Simulation summary

We ran r2SCAN+rVV10 on the etch step (*Si)2(*SiF)Si• + CCl4(g) → (*Si)2(*SiF)SiCl + CCl3(g) (the dangling bond taking Cl from CCl4) on Si(100)-(2×1), with one F on each dimer atom (1.18 nm² cell) and found that its ΔZPE of adsorption before reaction is 0.01 eV and its zero-point energy correction to the reaction energy, from separated reactants to separated products is -0.01 eV.